Computed values

Formula & Symmetry & System & Functional & Remark & Result \\
\hline
Br6 Cd1 In1 Tl1 & P312, No. 149 & - & PET-OMAD-S (machine-learned potential) & without LO-TO splitting & highest phonon wavenumber at q = 0 (without LO–TO splitting) 176 cm-1 \\
Co12 Hf2 P7 & P-6, No. 174 & V_{Co}⁰ defect (site 4 of 4), 42-atom cell, from the pure elements & MACE-MPA-0 (machine-learned potential) & - & formation energy 0.79 eV \\
Pd9 Y2 Zr1 & P4/mmm, No. 123 & Y_{i}⁰ defect, 24-atom cell, from the pure elements & HSE06 & doubtful: it includes the strain energy of another functional's geometry & formation energy 7.39 eV \\
Co1 Mo1 Ru1 Ti3 & P4mm, No. 99 & Nb_{Mo} defect, 1 in 4 & MS1 & doubtful: it includes the strain energy of another functional's geometry & substitution energy 0.48 eV \\
La2Au4Ga3Sb & P-4m2 & As substituting for Sb, 1 in 4 & PET-OMat-S (machine-learned potential) & - & substitution energy -0.09 eV \\
Cu1 Ni1 Rh1 Zn1 & F-43m, No. 216 & (1 1 0) slab, 6.1 Å film & LDA & - & magnetic moment 0.13 μB/atom \\
PdCu6Zn & P-6m2 & Ag substituting for Zn, 1 in 6 & HSE06 & - & substitution energy 0.47 eV \\
Co3 Ge1 Ti2 & P6_3/mmc, No. 194 & - & HISS & - & computed energy band gap 0.00 eV \\
Cd2 S6 Se1 Zn5 & R3m, No. 160 & - & r2SCAN+D3(BJ) & - & computed maximum bandgap in the neighbourhood of the Fermi energy 1.295 eV; computed HOMO-LUMO gap 1.295 eV \\
Sr2IrCuO6 & I4/m & (100) surface, 5.3 Å film & PBEsol+SOC & not the ground state & valence band maximum below the vacuum level 4.88 eV \\
Al4 Ni1 Rh3 & P4/mmm, No. 123 & - & r2SCAN & - & mean density of states in a window of roughly ±0.4 eV centred on E_F 0.352 states/eV per atom \\
Cu2 In1 Mn1 Se4 & I-42m, No. 121 & Ti_{Mn} defect, 1 in 4 & r2SCAN & - & substitution energy -1.06 eV \\